Simulation summary

## Nb-substituted ZnO (P63mc, Zn-site dopant fraction 1.39%, dopant density 5.9×10²⁰ cm⁻³), periodic array of neutral dopants, undoped r2SCAN lattice, site symmetry m, no SOC
TASK on r²SCAN geometries results
remark: the same calculation in HSE06 missed its lab check; another form is close in energy, and other methods may prefer it
theoretical electron-induced band gap change in the pristine host (jellium model, equal carrier density): -0.061 eV
absorption-edge blueshift for the pristine host with as many added electrons and a uniform compensating background: 1.230 eV
m*_opt (undoped host + jellium, same electron concentration): 0.458 mₑ
unscreened plasma frequency of the undoped host with the same number of electrons in a jellium background: 1.88 eV

## ZnTe (F-43m) with Al on 3.12% of the Zn sites (5.6×10²⁰ cm⁻³), periodic array of neutral dopants, at the undoped r2SCAN+rVV10 lattice, no spin-orbit coupling
LAK on r²SCAN geometries results
remark: the same calculation in HSE06 missed its lab check
theoretical electron-induced band gap change in the pristine host (jellium model, equal carrier density): -0.006 eV

## HfS2 (P-3m1) with Cl on 2.08% of the S sites (6.2×10²⁰ cm⁻³), bulk layered crystal, periodic array of neutral dopants, at the undoped r2SCAN+rVV10 lattice, no spin-orbit coupling
LAK on r²SCAN+rVV10 geometries results
remark: the same calculation in HSE06 missed its lab check
theoretical electron-induced band gap change in the pristine host (jellium model, equal carrier density): 0.013 eV
m*_opt (undoped host + jellium, same electron concentration): 0.730 mₑ
unscreened plasma frequency of the undoped host with the same number of electrons in a jellium background: 1.08 eV

## cubic SiC (3C, F-43m) with 6.25% of the silicon atoms replaced by beryllium (3.0×10²¹ cm⁻³), neutral impurities periodically arranged on sites of -43m symmetry, undoped crystal's r2SCAN cell dimensions, no spin-orbit interaction
r2SCAN results
remark: the same calculation in HSE06 missed its lab check; another form is close in energy, and other methods may prefer it
theoretical shift in band-gap energy when the undoped host is given as many holes, balanced by a uniform negative background charge: 0.153 eV
optical effective mass m*_opt of the dopant-free host with as many holes and a uniform neutralizing background: 0.778 mₑ
bare plasma energy of the undoped host with the same number of holes in jellium: 3.27 eV

## In_Cd-doped wurtzite CdS (P63mc, 6.25% of Cd sites, 1.2×10²¹ cm⁻³), non-SOC calculation, ordered array of charge-neutral dopants, undoped r2SCAN+rVV10 cell parameters
r2SCAN results
remark: the same calculation in HSE06 missed its lab check
theoretical electron-induced band gap change in the pristine host (jellium model, equal carrier density): -0.037 eV
absorption-edge blueshift for the pristine host with as many added electrons and a uniform compensating background: 1.548 eV
m*_opt (undoped host + jellium, same electron concentration): 0.507 mₑ
unscreened plasma frequency of the undoped host with the same number of electrons in a jellium background: 1.84 eV

## AlAs:C (F-43m, N_C = 3.4×10²⁰ cm⁻³, 1.56% of As sites), periodic dopants in charge state q = 0, undoped lattice parameters from r2SCAN, w/o SOC
TASK on r²SCAN geometries results
remark: the same calculation in HSE06 missed its lab check
theoretical shift in band-gap energy when the undoped host is given as many holes, balanced by a uniform negative background charge: 0.014 eV
optical effective mass m*_opt of the dopant-free host with as many holes and a uniform neutralizing background: 0.540 mₑ
bare plasma energy of the undoped host with the same number of holes in jellium: 0.934 eV

## ZnTe (F-43m) with Na on 1.56% of the Zn sites (2.8×10²⁰ cm⁻³), periodic array of neutral dopants, at the undoped r2SCAN+rVV10 lattice, no spin-orbit coupling
TASK on r²SCAN geometries results
remark: the same calculation in HSE06 missed its lab check
theoretical shift in band-gap energy when the undoped host is given as many holes, balanced by a uniform negative background charge: 0.000 eV
increase in the optical gap ΔE_g,opt (undoped host, equal hole density in jellium): 0.199 eV
optical effective mass m*_opt of the dopant-free host with as many holes and a uniform neutralizing background: 0.508 mₑ
bare plasma energy of the undoped host with the same number of holes in jellium: 0.869 eV

## AlSb:Si (F-43m, N_Si = 5.4×10²⁰ cm⁻³, 3.12% of Sb sites), non-SOC calculation, ordered array of charge-neutral dopants, undoped r2SCAN+rVV10 cell parameters
HSE06 on r²SCAN geometries results
remark: this method missed its lab check
theoretical shift in band-gap energy when the undoped host is given as many holes, balanced by a uniform negative background charge: 0.001 eV
optical effective mass m*_opt of the dopant-free host with as many holes and a uniform neutralizing background: 0.412 mₑ
bare plasma energy of the undoped host with the same number of holes in jellium: 1.34 eV